Computed values

At the r2SCAN ΔSCF on r2SCAN+rVV10 geometries level, a C atom (in C8H23HfN4; bonded to 3 H and C; one of 2 alike) of the adsorbed product of the step O-Hf(NEtMe)3* + Me2NNH2 → O-Hf(NEtMe)2(NHNMe2)* + HNEtMe (earlier: Hf(NEtMe)4 binds at O-H and loses NEtMe as HNEtMe) on α-cristobalite SiO2 (101) with silanol number α_OH = 4.9 nm⁻² (single silanols) (coverage 0.61 per nm²) (remark: not checked against measurements; the product may have lower forms) shows a C 1s photoelectron peak shift on the binding-energy scale, taking C bonded to 3 H and one C in vapor-phase TEMAH as zero of -0.44 eV, an initial-state part of the C 1s shift (relative to C bonded to 3 H and C in gaseous Hf(NEtMe)4) of 0.20 eV and a final-state (screening) part of the C 1s shift (relative to C bonded to 3 H and C in gaseous Hf(NEtMe)4) of -0.64 eV.